{"compound": "tetragonal GeSc2Se2Te2", "space_group": "I-4m2", "system": "-3.6% biaxial strain in the (001) plane", "method": "PET-OMat-S (machine-learned potential)", "volume [Å³ per atom]": 24.9}
{"compound": "cubic Hf4Ni7Ge6", "space_group": "Im-3m", "system": "+0.8% uniaxial strain along [001]", "method": "DFT-PBEsol", "volume [Å³ per atom]": 14.1}